DFT results

According to HSE06, Na<sub>2</sub>CdBr<sub>4</sub> (Cmmm, #65) (-2.25% uniaxial strain along [001]) has a maximum distance from Cd to its first-shell neighbors of 2.806 Å and an average lateral strain of 0.652 %.